compound; functional; remark; result
YPt3(110) grown on SiGe(110); r²SCAN+rVV10; this method failed a lab check: work of separation; separation work 3.90 J m⁻²
CdTe(110) grown on CaCl2(110); r²SCAN+rVV10; -; "separation work 0.21 J m⁻²; d_min (film–substrate) 2.76 Å; interfacial dipole energy -0.28 eV"
Ta(110) on top of ZrN(001); r²SCAN+rVV10; -; "ideal work of separation (W_sep) 3.32 J m⁻²; work of adhesion Wad (at most 2γ_metal) 3.32 J m⁻²; contact angle 81 degrees; equilibrium interface separation deq 2.19 Å"
CdSnP2(110) covered by BeTe(110); r²SCAN+rVV10 with dielectric-dependent hybrid r²SCAN band edges; not checked against measurements; "valence band offset ΔEv (positive if lower in the substrate) -0.09 eV; conduction band offset ΔEc (positive if lower in the substrate) 1.34 eV"
Pt contact on 4H-SiC(0001); r2SCAN meta-GGA; -; specific interfacial energy -2.17 J m⁻²
HfS2 on WSe2; r²SCAN+rVV10 with HSE06 band edges; this method failed a lab check: barrier for holes; valence band offset ΔEv (positive if lower in the top layer) 1.611 eV
GeSe(100) grown on ZrCl2(0001); r²SCAN+rVV10; -; "separation work 0.30 J m⁻²; d_min (film–substrate) 3.47 Å; interfacial dipole energy 0.18 eV"
TiGe2 contact on Cd2SeTe(110); r2SCAN meta-GGA; -; specific interfacial energy 0.89 J m⁻²